Fe1 Mn1 Pt2 Sb2 (space group P4̄m2)
functional: r2SCAN meta-GGA
density ρ: 10.39 g cm⁻³
E_hull (compound itself excluded from the hull): 105 meV per atom
cohesive energy Ec: 4.47 eV per atom
total density of states (TDOS) at EF: 0.51 per eV per atom

Ni3 Rh2 Si3 Y1 (space group Cmcm)
functional: r2SCAN meta-GGA
density ρ: 7.15 g cm⁻³
E_hull (compound itself excluded from the hull): 45 meV per atom
cohesive energy Ec: 5.59 eV per atom
total density of states (TDOS) at EF: 0.42 per eV per atom

Co2 Sn1 Ta1 (space group I4/mmm)
functional: DFT (PBE)
density ρ: 11.88 g cm⁻³
E_hull (compound itself excluded from the hull): 109 meV per atom
cohesive energy Ec: 5.46 eV per atom
total density of states (TDOS) at EF: 0.45 per eV per atom

B1 Fe2 Ni1 (space group Pnma)
functional: r2SCAN meta-GGA
density ρ: 7.70 g cm⁻³
E_hull (compound itself excluded from the hull): 72 meV per atom
cohesive energy Ec: 5.19 eV per atom
total density of states (TDOS) at EF: 0.50 per eV per atom

NiRhF6 (space group R-3)
functional: r2SCAN+U
density ρ: 4.81 g cm⁻³
E_hull (compound itself excluded from the hull): -42 meV per atom

O9 P2 Sr4 (space group I4̄2m)
functional: r2SCAN meta-GGA
density ρ: 3.99 g cm⁻³
E_hull (compound itself excluded from the hull): 93 meV per atom
cohesive energy Ec: 5.66 eV per atom

Na1 O4 Pd2 (space group Pm)
functional: DFT (PBEsol)
density ρ: 5.39 g cm⁻³

Cu2 Hg4 Sc3 (space group P6̄)
functional: r2SCAN meta-GGA
density ρ: 10.32 g cm⁻³
cohesive energy Ec: 2.75 eV per atom
total density of states (TDOS) at EF: 0.54 per eV per atom

B2 MgPd
functional: r2SCAN meta-GGA
density ρ: 6.91 g cm⁻³
cohesive energy Ec: 3.62 eV per atom
total density of states (TDOS) at EF: 0.40 per eV per atom

Ce1 Ir5 (space group F4̄3m)
functional: r2SCAN meta-GGA
density ρ: 18.10 g cm⁻³
cohesive energy Ec: 6.67 eV per atom
total density of states (TDOS) at EF: 1.458 per eV per atom

Fe2 Mg2 O5 (space group Cmcm)
functional: r2SCAN+rVV10
density ρ: 4.60 g cm⁻³
E_hull (compound itself excluded from the hull): 85 meV per atom
cohesive energy Ec: 5.32 eV per atom

SbO2F (space group P21/c)
functional: DFT (PBEsol)
density ρ: 5.35 g cm⁻³

Be1 N2 Sr2 (space group I4/mmm)
functional: r2SCAN meta-GGA
density ρ: 4.09 g cm⁻³
E_hull (compound itself excluded from the hull): -32 meV per atom
cohesive energy Ec: 4.38 eV per atom

Al1 Br1 Se1 (space group P3m1)
functional: r2SCAN+D4
density ρ: 3.73 g cm⁻³
observed: Al1 Br1 Se1 (monoclinic, P21/m): density = 2.98 g/cm³

H5 Ti4 (space group P4̄2m)
functional: r2SCAN meta-GGA
density ρ: 4.03 g cm⁻³
E_hull (compound itself excluded from the hull): 10 meV per atom
cohesive energy Ec: 3.83 eV per atom
total density of states (TDOS) at EF: 0.51 per eV per atom

Cs1 Se5 Ta1 (space group Cmc2₁)
functional: r2SCAN+rVV10
density ρ: 4.38 g cm⁻³
E_hull (compound itself excluded from the hull): 188 meV per atom
cohesive energy Ec: 3.89 eV per atom

Ca1 F6 Zr1 (space group Pmn2₁)
functional: r2SCAN+rVV10
density ρ: 4.35 g cm⁻³
cohesive energy Ec: 5.89 eV per atom

Li3ScBr6 (space group C2/m)
functional: r2SCAN meta-GGA
density ρ: 3.60 g cm⁻³
E_hull (compound itself excluded from the hull): 23 meV per atom
cohesive energy Ec: 3.48 eV per atom

Cd2 Mn1 O6 Ti1 (space group R3)
functional: DFT (PBE)
density ρ: 5.93 g cm⁻³
E_hull (compound itself excluded from the hull): 24 meV per atom
cohesive energy Ec: 4.79 eV per atom

Cu1 Ge1 Lu1 (space group P6₃mc)
functional: r2SCAN meta-GGA
density ρ: 9.76 g cm⁻³
E_hull (compound itself excluded from the hull): -60 meV per atom
cohesive energy Ec: 4.74 eV per atom
total density of states (TDOS) at EF: 0.12 per eV per atom

Co(OH)₃·H₂O (space group P2₁)
functional: r2SCAN+U+rVV10
density ρ: 3.06 g cm⁻³
E_hull (compound itself excluded from the hull): 35 meV per atom

Ag1 As1 Yb1 (space group P6̄2m)
functional: r2SCAN meta-GGA
density ρ: 9.44 g cm⁻³
E_hull (compound itself excluded from the hull): 30 meV per atom
cohesive energy Ec: 3.50 eV per atom
total density of states (TDOS) at EF: 0.05 per eV per atom

Cs1 Hg1 Sb1 Se3 (space group Cmcm)
functional: r2SCAN meta-GGA
density ρ: 5.97 g cm⁻³
E_hull (compound itself excluded from the hull): 44 meV per atom
cohesive energy Ec: 2.49 eV per atom

B4 Li7 Ni2 Rh5 (space group Cmmm)
functional: r2SCAN meta-GGA
density ρ: 5.70 g cm⁻³
E_hull (compound itself excluded from the hull): 7 meV per atom
cohesive energy Ec: 4.41 eV per atom
total density of states (TDOS) at EF: 0.19 per eV per atom

B1 H4 Na1 (space group Cc)
functional: DFT (PBE)
density ρ: 0.98 g cm⁻³
cohesive energy Ec: 3.06 eV per atom
observed: B1 H4 Na1 (face-centred cubic, Fm-3m): density = 1.074 g/cm³

Co1 Fe1 H4 O4 (space group C2/m)
functional: r2SCAN+rVV10
density ρ: 3.82 g cm⁻³
E_hull (compound itself excluded from the hull): 85 meV per atom
cohesive energy Ec: 4.18 eV per atom

KGaSe2 (space group I4/mcm), no spin
functional: DFT (PBE)
density ρ: 4.02 g cm⁻³
cohesive energy Ec: 3.12 eV per atom

A-site-ordered BaLaMn₂O₆
functional: r2SCAN meta-GGA
density ρ: 6.74 g cm⁻³
E_hull (compound itself excluded from the hull): 2 meV per atom
cohesive energy Ec: 5.77 eV per atom
total density of states (TDOS) at EF: 0.10 per eV per atom

Li1 Sb1 Se2 (space group P3̄m1)
functional: r2SCAN meta-GGA
density ρ: 5.08 g cm⁻³
E_hull (compound itself excluded from the hull): 41 meV per atom
cohesive energy Ec: 2.97 eV per atom

Hf3 N4 Y1 (space group Cmmm)
functional: r2SCAN meta-GGA
density ρ: 11.58 g cm⁻³
E_hull (compound itself excluded from the hull): 40 meV per atom
cohesive energy Ec: 7.20 eV per atom
total density of states (TDOS) at EF: 0.26 per eV per atom

PtXeF8 (space group P-1)
functional: r2SCAN+D4
density ρ: 5.22 g cm⁻³
E_hull (compound itself excluded from the hull): 21 meV per atom

L12 Pd₃Pt
functional: DFT (PBE)
density ρ: 13.91 g cm⁻³
E_hull (compound itself excluded from the hull): -1 meV per atom
cohesive energy Ec: 4.19 eV per atom
total density of states (TDOS) at EF: 2.31 per eV per atom